First-principles data

## AlHS [Pnnm, orthorhombic]
HSE results
calculated least direct gap: 4.42 eV